According to LDA, (Ba, W):HfO$_2$, antipolar orthorhombic Pbca, Ba/(all cations) = 3.12%, W/(all cations) = 3.12% (unstressed, disorder represented by a single Hf$_{30}$BaWO$_{64}$ quasirandom cell) (remark: not checked against measurements) has a shortest edge of the pseudocubic cell of 4.970 Å, a middle edge of the pseudocubic cell of 5.021 Å and a longest edge of the pseudocubic cell of 5.191 Å. At the LAK ΔSCF on r2SCAN geometries level, an O atom (neighbours Ga at 1.87 Å (which has 4 O), Ga at 1.90 Å (4 O), Ga at 1.91 Å (4 O); 2.51 Å from the defect) at an O vacancy (charge 0; the missing O was bonded to 2 Ga and 1 Zn; nearest metals Ga at 1.6 Å, Zn at 1.8 Å, Ga at 2.3 Å, Ga at 2.5 Å and Zn at 3.4 Å) in a-GaZnO (Ga:Zn = 2:1) (remark: not checked against measurements; a learned potential made the glass) shows a core-level O 1s binding-energy shift (relative to its element's mean in the defect-free film) of 0.85 eV. According to r2SCAN with half a core hole, an O atom (of a hydroxyl; neighbours Zn at 2.01 Å (which has 4 O), Zn at 2.06 Å (4 O), Zn at 2.10 Å (4 O); H at 0.968 Å; 0.97 Å from the defect) at interstitial H (charge +1; as a hydroxyl; nearest metals Zn at 2.6 Å, Zn at 2.6 Å, Zn at 2.7 Å, Zn at 3.1 Å and Ga at 3.4 Å) in amorphous Ga-Zn oxide (Ga:Zn = 1:5) (1 eV broadening, energy scale calibrated to ZnO's measured peak) (remark: not checked against measurements; a learned potential made the glass; includes a lasting rearrangement of the glass) has a peak cross-section of the O K-edge absorption (1st of 3 peaks) of 1.17 Mb, a peak cross-section of the O K-edge absorption (2nd of 3 peaks) of 0.95 Mb and a peak cross-section of the O K-edge absorption (3rd of 3 peaks) of 0.78 Mb. At the r²SCAN level, Pd at the coincidence interface of Cu(111) with N-terminated wurtzite AlN(000-1) (substituting on the most compressed Cu site, one solute atom per 0.72 nm², matched at 13:9 surface cells, rotated by 13.9°, AlN strained by -2.2% and -2.2%) (remark: not checked against measurements; an idealized interface, with no sites tried inside the AlN; the cell's two interfaces act on each other across the thin layer) shows a segregation energy from a substitutional site in bulk Cu (negative if bound) of -0.05 eV. According to RPBE//r2SCAN+rVV10, the reaction S-H* + ZnEt2 → S-ZnEt* + C2H6 (first ligand exchange) on Ge(100)-(2×1) with one SH and one H per dimer, all SH on the same side of the dimer row (periodic surface cell, 1.28 nm²) (remark: not checked against measurements) has an adsorption energy before reaction (negative if bound) of 0.46 eV, a reaction energy (from the separated reactants to the separated products) of -1.22 eV, a reaction energy (from the separated reactants to the separated products, at the best site found) of -1.36 eV, a reaction energy (from the separated reactants to the adsorbed products, before desorption) of -1.03 eV and a desorption energy of the gaseous product of -0.19 eV. According to r²SCAN, an O atom (bonded to 3 In and 1 Zn; 3.35 Å from the defect) at an O vacancy (charge +2; the missing O was bonded to 4 In; nearest metals In at 2.1 Å, In at 2.4 Å, In at 2.6 Å, In at 3.1 Å and In at 3.1 Å) in a-InZnO (In:Zn = 5:1) (remark: such values missed their lab check; a learned potential made the glass) has a quadrupole coupling C_Q of ¹⁷O of -1.85 MHz and a field-gradient asymmetry η of 0.54. At the rev-vdW-DF2 with HSE06 band edges level, Li$_{\mathrm{Zn}}$ in MgZnO$_2$ [Pmc2$_1$] (ordered alloy, chemical potentials referenced to the elemental phases) (remark: not checked against measurements) shows a formation energy with Fermi level in mid gap of 0.44 eV and a most stable charge with Fermi level in mid gap of -1 e. According to r2SCAN with HSE06 band edges, Re$_{\mathrm{Hf}}$ in HfZrO$_4$ [P$\bar{1}$] (ordered alloy, chemical potentials referenced to the elemental phases) (remark: not checked against measurements) has a formation energy with Fermi level in mid gap of 7.54 eV and a most stable charge with Fermi level in mid gap of 1 e. At the r²SCAN level, hafnium diffusion via vacancies in RuAl [Pm$\bar{3}$m] (starting from Hf_Ru + V_Ru, lowest-energy pair with Hf moved to the Al site) (remark: not checked against measurements; an upper bound; activation energies built on it missed their lab check) shows a migration barrier (in all three dimensions) of 2.67 eV and a top of the highest hop in which the guest moves (above the lowest guest-vacancy pair) of 1.91 eV. According to transition-state theory on r2SCAN+rVV10, the reaction Et* + H* → C2H6 (ligand's removal by adsorbed hydrogen; following C2H6 → Et* + H*) on unpassivated Cu(111) surface (periodic surface cell, 0.88 nm²) (remark: not checked against measurements) has a log10 of the rate constant of crossing the barrier in s⁻¹ (100 °C) of 3.2, a log10 of the rate constant of crossing the barrier in s⁻¹ (200 °C) of 5.3, a log10 of the rate constant of crossing the barrier in s⁻¹ (300 °C) of 6.7 and a log10 of the rate constant of crossing the barrier in s⁻¹ (400 °C) of 7.6. At the r²SCAN level, the V$_{\mathrm{O}}$-Ba$_{\mathrm{Hf}}$ complex in monoclinic HfO$_2$ [P2$_1$/c] (3-coordinate O site, mean O–Hf bond length 2.08 Å, spin-only moments 0 μB (charge 0) and 1 μB (charge -1)) (remark: from an extrapolated curve; such values missed their lab check) shows a relaxation energy (charge -1, from the geometry of charge 0) of 1.24 eV and a Huang Rhys factor (charge -1, from the geometry of charge 0) of 44. At the HSE06 level, Ar$_{\mathrm{i}}$ in GaP (remark: the carriers may be the host's own; a lower state may be missing; this method missed its lab check) shows a transition level above valence band (+2/0) of 0.67 eV and a transition level below conduction band (+2/0) of 1.59 eV. At the r²SCAN level, an O atom (bonded to 3 In and 1 Zn; 3.81 Å from the defect) at an O vacancy holding two H (charge 0; as two H on metals; the missing O was bonded to 4 In; nearest metals In at 1.7 Å, In at 2.4 Å, In at 2.4 Å, In at 2.8 Å and Zn at 3.7 Å) in a-InZnO (In:Zn = 2:1) (remark: not checked against measurements; a learned potential made the glass; includes a lasting rearrangement of the glass; with the core hole its sign may differ) shows an initial-state O 1s binding-energy shift (relative to its element's mean in the defect-free film) of -0.13 eV and an initial-state O 1s binding-energy shift (relative to the same atom without the defect) of 0.12 eV. At the r²SCAN level, an O atom (bonded to 1 In and 2 Ga at 1.87 to 2.11 Å) in a-InGaO (In:Ga = 1:2) (melt-quench model no. 3, without defects) (remark: such values missed their lab check; a learned potential made the glass) shows a quadrupole coupling C_Q of ¹⁷O of 6.10 MHz and a field-gradient asymmetry η of 0.56. According to HSE06 on r2SCAN geometries, an O atom (bonded to 2 In and 2 Ga; 3.38 Å from the defect) at an O vacancy with one H 3.6 Å away (charge -1; as H on metal; the missing O was bonded to 3 In; the metals nearest to the vacant site are Ga at 1.7 Å, In at 1.7 Å, In at 2.3 Å, In at 3.1 Å and In at 3.1 Å) in amorphous In-Ga-Zn-O (In:Ga:Zn = 3:1:1) (remark: such values missed their lab check; a learned potential made the glass; it may ionize in a larger cell; metals trap two of the electrons, and in HSE06 such forms are almost never as stable as charge +1; the sign means little, as η is near 1) has a quadrupole coupling C_Q of ¹⁷O of -3.29 MHz. At the rev-vdW-DF2 level, a vertical stack of GaSe-type monolayer AlTe (top) and polar monolayer α-In$_2$Se$_3$ (bottom) (1×1 on 1×1 supercells, polar layer strained to fit, its dipole pointing away from the GaSe-type AlTe on its sixfold side) (remark: not checked against measurements; sensitive to the choice of valence shells) shows an interlayer binding energy of 18.36 meV/Å² and an interlayer spacing between the facing atomic planes of 3.080 Å. According to HSE06 on r2SCAN+rVV10 geometries, Ca/Nb co-doped tetragonal HfO$_2$ (P42/nmc) with 6.25% Ca and 12.5% Nb on the cation sites (unstressed, disorder represented by a single Hf$_{26}$Nb$_4$Ca$_2$O$_{64}$ quasirandom cell) (remark: not checked against measurements; the tetragonal cell is distorted, and is tetragonal only on average) has a calculated band gap (counting any defect levels) of 4.62 eV. At the r²SCAN level, a Zn atom (bonded to 4 O at 1.93 to 1.99 Å) in amorphous In-Ga-Zn-O (In:Ga:Zn = 1:1:4) (melt-quench model no. 6, without defects) (remark: such values missed their lab check; a learned potential made the glass) shows a quadrupole coupling C_Q of ⁶⁷Zn of 11.9 MHz and a field-gradient asymmetry η of 0.88. According to r2SCAN+rVV10, an I atom (bonded to Co and Si of the surface) of reacted TiI4 (split into I3Ti (on Co and Si) and I (on Co and Si)) on pristine CoSi$_2$(111) terminated by a complete Si–Co–Si triple layer (surface coverage 0.91 nm⁻²) (remark: other products may be lower) has a bond length I-Co (to the surface) of 2.66 Å, a bond length I-Si (to the surface) of 2.66 Å and a height above the adsorbate-free surface's top heavy atom of 2.0 Å. According to r2SCAN+rVV10, 4H-SiC(000$\bar{1}$):H (1 ML H on the top C layer) after substitution of 12.2 H nm⁻² by Cl (0.98 nm^2 surface supercell) (remark: a rebuilt layer, which a real surface needn't reach; on the hexagonally stacked one of this polytype's two terraces) has a number of broken back bonds in the cell of 12. According to TASK on r2SCAN geometries, Si3Ge (P-4m2) with P on 1.04% of the Si sites (3.8×10²⁰ cm⁻³) (ordered alloy, periodic array of neutral dopants, site beside 4 Si, at the undoped r2SCAN lattice, site symmetry -42m, no spin-orbit coupling) (remark: the same calculation in HSE06 missed its lab check; another form is close in energy, and other methods may prefer it; the sampled k-points may miss some valleys) has a Fermi level above the valence band edge of 1.095 eV, an optical effective mass of the electrons of 0.430 m_e and a unscreened plasma energy of 1.10 eV. At the TASK on r2SCAN geometries level, SiGe (F-43m) with Zn on 6.25% of the Ge sites (1.5×10²¹ cm⁻³) (ordered alloy, periodic array of neutral dopants, at the undoped r2SCAN lattice, no spin-orbit coupling) (remark: the same calculation in HSE06 missed its lab check) shows a calculated change in the band gap on doping (between the host-like band edges) of -0.242 eV. According to r2SCAN on PBEsol geometries, amorphous Ru48Ta12C40 (melt-quenched) (remark: some light atoms bonded to each other; a learned potential made the glass) has a density of states at the Fermi level of 0.53 states/(eV atom). According to r2SCAN on r2SCAN+rVV10 geometries, an antipolar Pbca ZrO$_2$ (001) slab in vacuum (6 cation layers) (indexed on a 10.1 × 5.3 × 5.1 Å cell, bare, doped with 2 N for O and 1 O vacancy per 53 Å² cell, dopants in the outermost cation layer) (remark: not checked against measurements; includes a lasting rearrangement of the host) has a solution energy (taking up NH3 and giving off H2O) of 2.529 eV per N and a change on doping in the vacuum-level step (face near the dopants minus far face) of 0.32 eV. At the optB88-vdW on rev-vdW-DF2 geometries level, an ordered monolayer of the aminosilane C22H49NSi (O-H* + R-SiMe2(NMe2) → O-SiMe2R* + HNMe2, R = octadecyl) on silanol-terminated alpha-quartz SiO$_2$(0001) (9.7 OH nm⁻², all geminal) (remark: not checked against measurements; a small difference, which magnifies errors) shows a reaction energy per added molecule (on going from 2.44 to 3.25 per nm², negative if favourable) of -1.6 eV. At the LDA level, Sc/P co-substituted Pca2₁ HfO$_2$ (Sc on 3.12% of cation sites, P on 3.12% of cation sites) (cell and ions relaxed to zero stress, single Hf$_{30}$ScPO$_{64}$ SQS cell, single-domain state, 1 along the long axis, 3 along P measured from the fluorite phase) (remark: not checked against measurements) shows an elastic constant C44 of 89 GPa, an elastic constant C55 of 90 GPa and an elastic constant C66 of 128 GPa. According to r2SCAN+rVV10 on rescaled r2SCAN geometries, He bound to the Si vacancy in RuSi [Pm$\bar{3}$m] (He adjacent to 8 Ru and 6 Si) (remark: not checked against measurements) has a binding energy of interstitial He to the vacancy (positive if they attract, without zero-point energy) of 4.61 eV and a binding energy of interstitial He to the vacancy (positive if they attract, with zero-point energy from r2SCAN) of 4.64 eV. At the r²SCAN level, Ni$_2$Al$_3$ [P$\bar{3}$m1] (D513, tensile strain along [0001], remaining stresses relaxed) shows a true tensile stress (at 15% tensile strain) of 22.7 GPa, a true tensile stress (at 17.5% tensile strain) of 23.8 GPa, a true tensile stress (at 20% tensile strain) of 24.4 GPa, a true tensile stress (at 22.5% tensile strain) of 24.5 GPa and a true tensile stress (at 25% tensile strain) of 24.0 GPa. At the r2SCAN ΔSCF on HSE06 geometries level, a Si atom (bonded to 1 H at 1.49 Å and 3 Si at 2.35 to 2.38 Å; 4.2 Å from the defect's centre; 0.9 Å into the Si from the interface) at interstitial H (charge +1; 0.1 Å into the amorphous SiO2 from the interface) in a stack of Si(110) with an overlayer of SiO$_2$ (remark: atoms' shifts narrowly missed their lab check; one small model of the interface; atoms move off their sites; the frozen core made Si's shifts 12% too large in test molecules) shows a core-level Si 2p binding-energy shift (relative to the mean line inside the Si without the defect) of 0.46 eV. At the G0W0@ωB97X-D3(BJ)//ωB97X-D3(BJ) level, gaseous GeS (name: germanium monosulfide) shows a binding energy of occupied level 1 (counted from the highest, with levels of like energy grouped) of 10.2 eV and a binding energy of occupied level 2 (counted from the highest, with levels of like energy grouped) of 15.2 eV. At the r²SCAN level, zinc diffusion via vacancies in HfC [Fm$\bar{3}$m] (replacing hafnium, with a hafnium-site vacancy as its partner) (remark: not checked against measurements; activation energies built on it missed their lab check) shows a migration barrier (in all three dimensions) of 5.23 eV and a top of the highest hop in which the guest moves (above the lowest guest-vacancy pair) of 2.45 eV. At the B3LYP-D4/C-PCM level, the second transition state in the aqueous oxidation of the Si-Ge bond of Si(OH)3-GeH3 (a cluster model of SiGe) by H2O2 with HF (3 further explicit waters, etchant at 1 mol/L, its parts already together, multistep oxidation; at this point: Ge-O forms, Si-Ge breaks, O-O breaks and 3 H transfers) shows a Si-Ge distance (bond to the leaving group) of 2.548 Å and a magnitude of the imaginary frequency of 405 cm-1.